Calculated properties

## Li2TiTaAl4 (space group P4/mmm, No. 123)
PBEsol results
computed bandgap energy: 0.00 eV

## GdIn3Ga8F36 (space group P-3, No. 147)
HSE06 results
computed bandgap energy: 7.24 eV

## KGdF4 (space group Pnma, No. 62)
HSE06 results
computed bandgap energy: 9.42 eV

## Rb4Nb4SbO6(B2O5)3(BO3) (space group P1), start: r²SCAN
GW (G0W0@r2SCAN) results
computed bandgap energy: 5.60 eV

## Al8SnO14 (space group C2/m)
HSE06 results
computed bandgap energy: 4.22 eV

## ZnSeO3 (zinc selenite) (space group Pnma, No. 62)
r2SCAN results
computed bandgap energy: 4.19 eV

## Sr7Cu16SnO24 (space group Pmm2, No. 25)
r2SCANh results
computed bandgap energy: 1.88 eV

## CeTeBr (space group Pnma, No. 62)
HSE06 results
computed bandgap energy: 2.85 eV

## Cd(OH)F (cadmium hydroxyfluoride) (space group P6_3mc, No. 186)
G0W0 with spin-orbit coupling results
computed bandgap energy: 4.93 eV

## pyrochlore Y2V2O7
HSE06 results
computed bandgap energy: 2.01 eV

## CuV(PO4)2 (space group P2_1/m, No. 11)
HSE06 results
computed bandgap energy: 2.74 eV

## AlPO4 (aluminum phosphate) (space group I4_1/a, No. 88)
r2SCAN results
computed bandgap energy: 5.88 eV
observed: AlPO4 (phase not stated): optical gap = 8.1 eV

## Zn2SnSiN4 (space group Pc)
r2SCAN results
computed bandgap energy: 1.98 eV

## Bi12In19IrO48 (space group R-3, No. 148), no spin
r2SCANh results
computed bandgap energy: 2.52 eV

## WReON3H2 (space group Pm, No. 6)
HSE06 results
computed bandgap energy: 1.32 eV

## Al4Ge3SiTe4 (space group R-3m, No. 166)
HSE06 results
computed bandgap energy: 1.25 eV